{"formula": "wurtzite GaN", "sg": "P63mc", "case": "Ge on Ga's site next to interstitial N, net spin 1 μB at charge +1 and 0 μB at charge 0", "xc": "HSE06", "configuration coordinate displacement ΔQ for the +1/0 transition [amu^½ Å]": 2.19, "largest atom displacement on changing charge state, +1/0 [Å]": 0.21}